DFT results

Calculations on LaCo3O6 (No. 12) with r2SCAN+U shifted to the HSE06 gap yield an onset of direct absorption at 1 per μm of 4.17 eV, a calculated onset above band gap of 0.06 eV, an onset of direct absorption at 10 per μm of 4.42 eV, a direct absorption at 589 nm of 0.00 per μm and an efficiency of an ideal solar cell 0.5 μm thick by direct absorption of 0.0 %. Calculations on InGaF4 (No. 15) with r2SCAN shifted to the HSE06 gap yield an onset of direct absorption at 1 per μm of 3.65 eV, a calculated onset above band gap of 0.78 eV, an onset of direct absorption at 10 per μm of 3.89 eV, a direct absorption at 589 nm of 0.00 per μm and an efficiency of an ideal solar cell 0.5 μm thick by direct absorption of 1.4 %. With r2SCAN+rVV10 shifted to the HSE06 gap, we obtain for Pb3O2Br2 (Pnma) an onset of direct absorption at 1 per μm of 3.40 eV, a calculated onset above band gap of 0.23 eV, an onset of direct absorption at 10 per μm of 4.10 eV, a direct absorption at 589 nm of 0.00 per μm and an efficiency of an ideal solar cell 0.5 μm thick by direct absorption of 1.8 %. With r2SCAN shifted to the HSE06 gap, we obtain for Cs2PbF8 (No. 12) an onset of direct absorption at 1 per μm of 6.98 eV, a calculated onset above band gap of 1.82 eV, an onset of direct absorption at 10 per μm of 7.24 eV, a direct absorption at 589 nm of 0.00 per μm and an efficiency of an ideal solar cell 0.5 μm thick by direct absorption of 0.0 %. Calculations on C8H6N4 (No. 2) with r2SCAN+rVV10 shifted to the HSE06 gap yield an onset of direct absorption at 1 per μm of 4.27 eV, a calculated onset above band gap of 0.06 eV, an onset of direct absorption at 10 per μm of 4.37 eV, a direct absorption at 589 nm of 0.00 per μm and an efficiency of an ideal solar cell 0.5 μm thick by direct absorption of 0.0 %. With r2SCAN shifted to the HSE06 gap, we obtain for Mg4Nb2O9 (P-3c1) an onset of direct absorption at 1 per μm of 5.32 eV, a calculated onset above band gap of 0.04 eV, an onset of direct absorption at 10 per μm of 5.91 eV, a direct absorption at 589 nm of 0.00 per μm and an efficiency of an ideal solar cell 0.5 μm thick by direct absorption of 0.0 %. With r2SCAN shifted to the HSE06 gap, we obtain for CsNaAc2O4 (No. 63) an onset of direct absorption at 1 per μm of 4.69 eV, a calculated onset above band gap of 0.38 eV, an onset of direct absorption at 10 per μm of 5.22 eV, a direct absorption at 589 nm of 0.00 per μm and an efficiency of an ideal solar cell 0.5 μm thick by direct absorption of 0.0 %. With r2SCAN+U+rVV10 shifted to the HSE06 gap, we obtain for Mn(NH3)2Br2 (No. 12) an onset of direct absorption at 1 per μm of 5.06 eV, a calculated onset above band gap of 0.62 eV, an onset of direct absorption at 10 per μm of 5.14 eV, a direct absorption at 589 nm of 0.00 per μm and an efficiency of an ideal solar cell 0.5 μm thick by direct absorption of 0.0 %.